DFT results

compound, system, functional, remark, transition level above valence band of amorphous InGaZnO4 (+3/+1) [eV]
interstitial In near the interface in model 2 of a-SiO2 on a-InGaZnO4, "z = 3.7 Å into a-SiO2 (z = 0 at interface 2), nearest bonded atoms 4 O at q = +3 and 1 O at q = +1", TASK, one site in one model; includes a wider rearrangement of the stack; not converged with the cell's size; an unsure charge correction; the same calculation in HSE06 missed its lab check, 1.82